DFT results

With phonons alone in r2SCAN, at 300 K, we obtain for tetragonal Co<sub>3</sub>Be<sub>13</sub>Al<sub>2</sub> (space group #119) (spin-orbit: if heavy) a phonon-limited electrical resistivity at 300 K of 19.80 uOhm cm and a r2SCAN electron mean free path at 300 K, including any spin-orbit correction of 11.9 nm.
With phonons alone in PBEsol, with the spins held in order, at 300 K, we obtain for cubic Fe<sub>3</sub>Ni (space group #223) a phonon-limited electrical resistivity at 300 K of 13.16 uOhm cm and a phonon-limited electron mean free path at 300 K of 13.3 nm.
Calculations on rhombohedral Ti<sub>3</sub>Mo<sub>4</sub>C<sub>7</sub> (space group #166) (spin-orbit: if heavy) with phonons alone in r2SCAN, at 300 K yield a phonon-limited electrical resistivity at 300 K of 34.62 uOhm cm and a r2SCAN electron mean free path at 300 K, including any spin-orbit correction of 12.2 nm.
Calculations on tetragonal ScZrSb<sub>2</sub> (space group #123) (spin-orbit: if heavy) with the Boltzmann equation for a metal (on r2SCAN's electron-phonon coupling, with PBEsol's spin-orbit correction) yield a phonon-limited electrical resistivity at 300 K of 33.71 uOhm cm, a r2SCAN electron-phonon resistivity at 300 K in the lowest-resistivity direction, including any SOC correction of 27.17 uOhm cm, a ratio of worst-direction to best-direction resistivity in r2SCAN, after any SOC correction of 1.41, a r2SCAN electron mean free path at 300 K, including any spin-orbit correction of 5.4 nm, a Drude momentum relaxation time of electrons at 300 K in r2SCAN, with any spin-orbit coupling correction included of 8.4 fs and an electrical resistivity of a square nanowire 8 nm wide at 300 K (r2SCAN, with any SOC correction) of 36.1 uOhm cm.
With phonons alone in PBEsol, with the spins held in order, at 300 K, we obtain for Mn5FeBi6 (space group R-3) (remark: relaxed again to a volume 10% smaller than its try's) a phonon-limited electrical resistivity at 300 K of 19.74 uOhm cm and a phonon-limited electron mean free path at 300 K of 9.7 nm.
Calculations on CoNi2 (space group Pnma) with phonons alone in PBEsol, with the spins held in order, at 300 K yield a phonon-limited electrical resistivity at 300 K of 1.94 uOhm cm and a phonon-limited electron mean free path at 300 K of 73.2 nm.
With phonons alone in PBEsol, with the spins held in order, at 300 K, we obtain for cubic Li<sub>3</sub>Mn<sub>4</sub>CoNi<sub>4</sub>Si<sub>4</sub> (space group #215) a phonon-limited electrical resistivity at 300 K of 20.61 uOhm cm and a phonon-limited electron mean free path at 300 K of 9.3 nm.
With phonons alone in PBEsol, with the spins held in order, at 300 K, we obtain for GdMnCoCu3 (space group Amm2) a phonon-limited electrical resistivity at 300 K of 23.40 uOhm cm and a phonon-limited electron mean free path at 300 K of 11.8 nm.